Simulation summary

Sn3Ge3Se2S2Te2 (Cm) was studied in r2SCAN meta-GGA, where its speed of sound (shear waves, polycrystal) equals 1.827 km s⁻¹ and its Debye characteristic temperature from elastic data equals 201.7 K.
ScNa₃P₂O₈ (No. 12) was studied in DFT (PBEsol), where its speed of sound (shear waves, polycrystal) equals 3.648 km s⁻¹ and its Debye characteristic temperature from elastic data equals 530.2 K.